First-principles data

When AlBaSi2Zn (space group I-4m2) is calculated with MACE-MPA-0 (machine-learned potential) (remark: doubtful: it relaxed to a cell whose proportions differ from the given one's by over 8%; without LO-TO splitting), the highest optical phonon frequency at Γ is 288 1/cm.